Computed values

* silanol-terminated SiO<sub>2</sub> (α-cristobalite, (101) face) with 4.9 single ≡Si–OH sites per nm², Sb atom (in HIOSb; bonded to O and I, and to O of the surface) of the adsorbed product of the step O-SbI2* + H2O → O-SbI(OH)* + HI (earlier: SbI3 binds at O-H and loses I as HI), coverage 0.61 per nm²: r²SCAN ΔSCF on r²SCAN+rVV10 geometries (remark: not checked against measurements; the product may have lower forms; less sure, as electrons probably drifted into a level that the hole pulls down) core-level Sb 3d5/2 binding-energy shift (relative to Sb bonded to 3 I in gaseous SbI3) 0.23 eV, final-state (screening) part of the Sb 3d5/2 shift (relative to Sb bonded to 3 I in gaseous SbI3) 0.04 eV
* hydroxylated α-Al2O3(0001), with 15.3 bridging OH per nm², Sb atom (in C4H10O2Sb; bonded to 2 O, and to O of the surface) of the adsorbed product of the step O-H* + Sb(OEt)3 → O-Sb(OEt)2* + EtOH, coverage 0.73 per nm²: HSE06 ΔSCF on r²SCAN+rVV10 geometries (remark: not checked against measurements; the product may have lower forms; less sure, as electrons probably drifted into a level that the hole pulls down) core-level Sb 3d5/2 binding-energy shift (relative to Sb bonded to 3 O in gaseous Sb(OEt)3) -1.62 eV